Simulation summary

CH₃CH₂CH₃/NiAl(100) (Al-terminated) by detailed balance with unit sticking on optB88-vdW//rev-vdW-DF2 (remark: the same calculation in rev-vdW-DF2 missed its lab check on binding energies) => common logarithm of the desorption rate coefficient k_des in s⁻¹ at 200 °C 11.7, common logarithm of the desorption rate coefficient k_des in s⁻¹ at 300 °C 12.1, common logarithm of the desorption rate coefficient k_des in s⁻¹ at 400 °C 12.4
CF₃CHCHC(CF₃)O adsorbed on Al/Cu-terminated θ-CuAl₂(101) by detailed balance with unit sticking on optB88-vdW//rev-vdW-DF2 (remark: the same calculation in rev-vdW-DF2 missed its lab check on binding energies; the surface itself rearranges) => common logarithm of the desorption rate coefficient k_des in s⁻¹ at 200 °C -6.2, common logarithm of the desorption rate coefficient k_des in s⁻¹ at 300 °C -1.8, common logarithm of the desorption rate coefficient k_des in s⁻¹ at 400 °C 1.2